Computed values

1. monoclinic ZnGeAsP (Cc, no. 9), at T = 600 K: r2SCAN κL,a 10 W/(m K), b-axis lattice thermal conductivity 9.4 W/(m K), κL along c 10 W/(m K)
2. orthorhombic MgGaF5 (P2_12_12_1, no. 19), at T = 600 K: r2SCAN κL,a 2.5 W/(m K), b-axis lattice thermal conductivity 2.7 W/(m K), κL along c 1.7 W/(m K)